compound, space group, method, formation energy [eV/atom]
TaSe2, Pmma, r2SCAN+D4, -0.9
tetragonal Ir2 K1 Sb2, "P4/nmm, tetragonal", r2SCAN+rVV10, -0.2